{"formula": "copper iodide", "sg": "F-43m", "case": "tensile loading in the [100] direction, uniaxial stress state", "xc": "r2SCAN", "remark": "on a k-mesh that may miss the band edges", "calculated band gap at 27.5% tensile strain [eV]": 0.96}
{"formula": "BZO", "sg": "Pm-3m", "case": "cubic perovskite, uniaxial tension along [111], lateral stresses relaxed", "xc": "r2SCAN", "remark": "on a k-mesh that may miss the band edges; past the first instability in r2SCAN", "calculated band gap at 22.5% tensile strain [eV]": 1.88, "calculated band gap at 25% tensile strain [eV]": 1.67, "calculated band gap at 27.5% tensile strain [eV]": 1.46, "calculated band gap at 30% tensile strain [eV]": 1.27, "calculated band gap at 32.5% tensile strain [eV]": 1.08, "calculated band gap at 35% tensile strain [eV]": 0.90}
{"formula": "aluminum arsenide", "sg": "F-43m", "case": "under equibiaxial tensile strain in the (110) plane, relaxed along the normal", "xc": "HSE06 on r2SCAN geometries", "remark": "on a coarse k-mesh that may miss the band edges", "energy gap E_g at the strain of maximum r2SCAN stress [eV]": 0.18}
{"formula": "zinc(II) oxide", "sg": "P6_3mc", "case": "cleavage on the (0001) plane, wurtzite, cleaved between planes 1.98 Å apart, Zn-terminated on one face and O-terminated on the other", "xc": "r2SCAN", "remark": "on a k-mesh that may miss the band edges", "calculated band gap at a rigid opening of 1.4 Å [eV]": 0.00, "calculated band gap at a rigid opening of 1.9 Å [eV]": 0.00, "calculated band gap at a rigid opening of 2.6 Å [eV]": 0.00, "calculated band gap at a rigid opening of 3.6 Å [eV]": 0.00}
{"formula": "cadmium telluride", "sg": "F-43m", "case": "uniaxial strain ⊥ (111), zero transverse strain", "xc": "r2SCAN", "remark": "on a coarse k-mesh that may miss the band edges", "energy gap E_g at the strain of maximum r2SCAN stress [eV]": 0.66}